{"formula": "CoH6Rb3", "sg": "Fm-3m", "case": "(111) in-plane biaxial strain of +1.2%", "xc": "r2SCAN meta-GGA", "calculated band gap [eV]": 2.5}
{"formula": "AlMo8NiTi2", "sg": "P-1", "case": "at 6 GPa", "xc": "HSE06 hybrid DFT", "calculated band gap [eV]": 0.0}
{"formula": "Cu2FrInS2", "sg": "C2/m", "xc": "HSE06 hybrid DFT", "calculated band gap [eV]": 0.8}
{"formula": "Ni5Si", "sg": "Cmmm", "case": "no spin", "xc": "r2SCAN meta-GGA", "calculated band gap [eV]": 0.0}